Calculated properties

Compound, Space group, Theory, Result
Ag3TeBr2Cl6, "C2/m, no. 12", r2SCAN+rVV10, density of states at the Fermi level with spin-orbit coupling 0.56 per eV per atom
Sb2TeSe2, "R-3m, no. 166", r2SCAN+rVV10, hole effective mass mh* in the (001) plane 0.29 m0; hole effective mass along [001] 0.62 m0